DFT results

Y5PtCu4 [P4/mmm] by DFT-r2SCAN => modulus of rigidity 37.5 GPa, elastic modulus (E) 97.4 GPa, negative ratio of transverse to axial strain 0.30, calculated density 7.11 g/cc, bulk modulus 81.5 GPa, elastic anisotropy (universal index) 0.00
Nb2AuAl [I4/mmm] by DFT-r2SCAN => orbital-resolved DOS at EF for Nb 4d (eV⁻¹ per Nb atom) 0.94, orbital-resolved DOS at EF for Au 5d (eV⁻¹ per Au atom) 0.13, orbital-resolved DOS at EF for Al 3p (eV⁻¹ per Al atom) 0.30
C15 HfZn2 by DFT-r2SCAN => avg. Bader charge (Hf) 1.07 e, avg. Bader charge (Zn) -0.53 e
La2ScMg6 [P6/mmm] by DFT-r2SCAN => spectral position of the reflectivity minimum 630 nm, reflectance R(λ_dip) 64 %
NiPd4AlAs [P4/mmm] by DFT-r2SCAN => ρ × λ (worst axis) 35.0 ×10⁻¹⁶ Ω m²
Sr2EuTl3 [P4/mmm] by DFT-r2SCAN => avg. Bader charge (Sr) 1.30 e, avg. Bader charge (Eu) 1.19 e, avg. Bader charge (Tl) -1.26 e
Rb2Y2SnS6 [C2/m] by DFT-HSE06 => theoretical smallest direct gap 2.72 eV, theoretical band gap including spin-orbit coupling 2.37 eV, theoretical SOC-corrected minimum direct gap 2.70 eV
Cs2VCl6 [I4/mmm] by r2SCAN+U+rVV10 => distance between the nearest vanadium and chlorine atoms 2.32 angstrom, distance between the nearest cesium and chlorine atoms 3.56 angstrom